{"compound": "monoclinic Sr4Au5Zn2", "space_group": "P2/m, monoclinic", "method": "r2SCAN", "wavelength of the dip in R(λ) [nm]": 480, "reflectivity at the dip wavelength [%]": 48}
{"compound": "tetragonal ordered AuIn0.5Al1.5", "space_group": "P-4m2, tetragonal", "method": "r2SCAN", "wavelength of the dip in R(λ) [nm]": 550, "reflectivity at the dip wavelength [%]": 28}